Calculations on ScPdAs (space group P-62m, no. 189) with r²SCAN yield a density of 7.30 g/cm³, a cohesive energy of 4.87 eV/atom and a states at Fermi level of 0.134 per eV per atom.

Calculations on YCo<sub>2</sub>B<sub>2</sub> (space group I4/mmm, no. 139) with GGA-PBE yield a net magnetic moment of 0.0 μB/atom.

With r²SCAN, we obtain for K<sub>2</sub>PtAs<sub>2</sub> (space group Cmcm, no. 63) a density of 5.00 g/cm³, an energy above competing phases of 6 meV/atom and a cohesive energy of 3.25 eV/atom.

Calculations on corundum-type Mg<sub>4</sub>Ta<sub>2</sub>O<sub>9</sub> with DD-r2SCANH with spin-orbit coupling yield an excess of the least direct gap over the band gap by DD-r2SCANH of 0.00 eV.

Calculations on HfIr<sub>2</sub>Si<sub>2</sub> (space group P-3m1, no. 164) with r²SCAN yield a net magnetic moment of 0.0 μB/atom.

Calculations on ZnBe2MoN4 (space group Pmn21) with r²SCAN yield a computed band gap of 2.7 eV.

With r²SCAN, we obtain for Ti<sub>3</sub>Ta<sub>2</sub>Ge<sub>3</sub> (space group P6<sub>3</sub>/mcm, no. 193) a density of 9.01 g/cm³, an energy above competing phases of 25 meV/atom, a cohesive energy of 5.78 eV/atom and a states at Fermi level of 0.65 per eV per atom.

Calculations on Pd<sub>3</sub>Zn<sub>4</sub> (space group R-3m, no. 166) with r²SCAN yield a volume of 14 Å³/atom.